Simulation summary

RbKAuAs (Ama2) was studied in r²SCAN+rVV10, where its cell volume per atom equals 30 Å³/atom.

Within r2SCAN, C3 Mn1 Y3 (Cmcm) is found to have an yttrium 4d occupation number per atom of 1.9, a manganese 3d occupation number per atom of 5.7, a mean energy of the filled manganese 3d states measured from the Fermi level of -2.83 eV, a carbon 2p occupation number per atom of 3.3 and a mean energy of the filled carbon 2p states measured from the Fermi level of -2.76 eV.

Cu2 Pt9 Ti1 (P4/mmm) was studied in r2SCAN (remark: metallic, and in good metals electrons carry most of the heat), where its ratio of bulk modulus to shear modulus equals 2.96, its compressional wave velocity equals 4.43 km s⁻¹, its shear sound velocity equals 2.14 km s⁻¹, its Debye-averaged speed of sound equals 2.40 km s⁻¹, its characteristic Debye temperature Θ equals 292 K and its κ_L,min equals 0.81 W/m·K.

Au2 La3 Mg3 Pd1 (P6̄2m) was studied in r2SCAN (remark: metallic, and in good metals electrons carry most of the heat), where its ratio of bulk modulus to shear modulus equals 3.28, its compressional wave velocity equals 3.46 km s⁻¹, its shear sound velocity equals 1.61 km s⁻¹, its Debye-averaged speed of sound equals 1.81 km s⁻¹, its characteristic Debye temperature Θ equals 185 K and its κ_L,min equals 0.43 W/m·K.

C14H17NO2 (P21) was studied in r²SCAN+SOC, where its spin splitting ΔE_VB equals 0.00 meV and its spin splitting of the conduction band equals 0.00 meV.

C₄H₁₂BKO₁₂Sr (P1) was studied in r²SCAN+rVV10, where its magnitude of C_Q(Sr) equals 32.6 MHz, its highest zero-field quadrupole resonance frequency of the Sr nuclei equals 5.39 MHz, its zz component of the B electric-field-gradient tensor in its principal axis system equals 0.64 ×10²¹ V/m², its B quadrupolar asymmetry parameter η_Q equals 0.30, its magnitude of C_Q(B) equals 0.627 MHz and its highest zero-field quadrupole resonance frequency of the B nuclei equals 0.318 MHz.

Within r2SCAN, Ac1 C1 O1 (C2/m) is found to have an energy offset between the first and second valence bands of 0.30 eV.

Rb3LaPm2S6 (C2/m) was studied in r²SCAN+rVV10, where its conduction-band effective mass equals 0.60 m0.

Al1 B4 Mo3 (Pmmm) was studied in r2SCAN, where its optical reflectivity R at 450 nm equals 54 %, its optical reflectivity R at 550 nm equals 54 %, its optical reflectivity R at 633 nm equals 55 % and its optical reflectivity R at 650 nm equals 54 %.

K2 Se3 Ti1 (C2/c) was studied in r²SCAN+rVV10, where its electron effective mass m_n* (density of states) equals 2.8 m0, its effective DOS N_c (T = 300 K) equals 1.2e+20 per cm³, its splitting between the lowest and second-lowest conduction bands equals 0.56 eV, its m_h* equals 0.78 m0, its valence band DOS mass equals 1.9 m0 and its effective valence band density of states (300 K) equals 6.7e+19 per cm³.

Within r²SCAN+rVV10, Ga1 In1 La2 Te5 (Cmc2₁) is found to have a Bader partial charge averaged over La sites of 1.72 e, a Bader partial charge averaged over In sites of 0.54 e, a Bader partial charge averaged over Ga sites of 0.61 e and a Bader partial charge averaged over Te sites of -0.92 e.

Fr3 O8 Rb1 Te2 (P3̄m1) was studied in r²SCAN shifted to the HSE06 gap, where its long-wavelength index of refraction equals 1.69, its ε_inf equals 2.86, its n(589 nm) equals 1.72, its long-wavelength birefringence equals 0.034, its birefringence at 589 nm equals 0.037 and its Abbe's number equals 39.

La2 Pd3 Pt1 Sn2 (P3m1) was studied in r2SCAN, where its calculated E_g^SOC equals 0.00 eV.

Ag5 F2 O4 P1 (Amm2) was studied in r²SCAN shifted to the HSE06 gap, where its calculated absorption onset relative to the band gap equals 1.25 eV, its direct optical absorption onset E_onset at 10 μm⁻¹ equals 3.65 eV, its 589 nm absorption coefficient due to k-conserving transitions equals 0.045 per μm and its photovoltaic efficiency limit of a 0.5 μm film from direct optical transitions equals 5.5 %.

As1 Au2 Ba2 Bi1 (P6̄m2) was studied in r²SCAN+rVV10, where its elastic tensor component C11 equals 115 GPa, its elastic tensor component C12 equals 53.6 GPa, its elastic tensor component C13 equals 25.0 GPa, its elastic tensor component C33 equals 66.2 GPa and its elastic tensor component C44 equals 25.8 GPa.

Within r2SCAN, Rb2U3O8(TeO3)2 (P-1) is found to have a bulk elastic modulus of 29 GPa.

Within r2SCAN, Cr1 Cu1 S4 Zr1 (P2) is found to have an electron effective mass m_n* (density of states) of 1.6 m0, an effective DOS N_c (T = 300 K) of 4.9e+19 per cm³, an energy separation to the next conduction band of the same spin of 0.06 eV, a m_h* of 1.2 m0, a valence band DOS mass of 2.0 m0 and an effective valence band density of states (300 K) of 7.4e+19 per cm³.

Within r2SCAN, the Mössbauer hyperfine parameters of 121Sb in Sb3 Sc10 Te3 (P6̄2m) is found to have a Sb isomer shift relative to InSb of 1.83 mm/s, a quadrupole coupling eQV_zz at the Sb site of -1.99 mm/s, a zz component of the Sb electric-field-gradient tensor in its principal axis system of 4.54 ×10²¹ V/m² and a Sb quadrupolar asymmetry parameter η_Q of 0.22.

Within r2SCAN, SrPd2Ge (P63/mmc) is found to have a ρλ along the worst axis of 59.1 ×10⁻¹⁶ Ω m².

Within r2SCAN, Cu1 Li7 N4 Yb2 (Imm2) is found to have a magnetization M of 0.0 Bohr magnetons per atom.

Within r²SCAN+rVV10 shifted to the HSE06 gap, Cs2TmLuS4 (P-3m1) is found to have an ordinary-ray index of refraction at a wavelength of 589 nm of 2.30 and a n_c(589 nm) of 2.25.

Ba1 O7 Pb2 Ti2 (R32) was studied in r2SCAN, where its energy offset between the first and second valence bands equals 0.71 eV.

Mo4 Nb1 Ta2 W2 (C2/m) was studied in r2SCAN, where its bulk elastic modulus equals 257 GPa.

C1 Cr2 Pd1 (R3m) was studied in r2SCAN, where its nearest-neighbour Cr–C distance equals 2.00 Å and its nearest-neighbour Cr–Pd distance equals 2.71 Å.

Br1 I2 In1 Sr1 (Cmcm) was studied in r²SCAN+rVV10, where its cell volume per atom equals 39 Å³/atom.

O3 Rb3 Tl1 (P2₁/c) was studied in r2SCAN, where its oxygen 2p occupation number per atom equals 5.1 and its barycentre of the filled part of the O 2p band referenced to the valence band edge E_v equals -0.71 eV.

Ni6 Sb1 Si1 (P4/mmm) was studied in r2SCAN, where its enthalpy of formation equals -0.2 eV per atom.

As1 Ba4 I2 Sb1 (P2/m) was studied in r²SCAN+rVV10 shifted to the HSE06 gap, where its index of refraction along b at a wavelength of 589 nm equals 2.73, its refractive index at 8° from [001] at a wavelength of 589 nm equals 2.79 and its refractive index at 589 nm nearly normal to the bc plane equals 2.82.

La1 Rh2 Sb1 (R3̄m) was studied in r2SCAN, where its enthalpy of formation equals -0.8 eV per atom.

Co3 Fe5 (P2/m) was studied in r2SCAN, where its Bader partial charge averaged over Fe sites equals 0.14 e and its Bader partial charge averaged over Co sites equals -0.24 e.

Mo2 Ta2 W3 (C2/m) was studied in r2SCAN, where its spectral extent of optical hyperbolicity equals 0.00 eV and its mean imaginary dielectric constant ε₂ due to interband transitions at wavelengths of 800 to 2500 nm equals 37.

Within r²SCAN+rVV10, Au1 Ba1 I1 Sr1 (R3m) is found to have a total DOS at the Fermi energy calculated with SOC of 0.04 per eV per atom.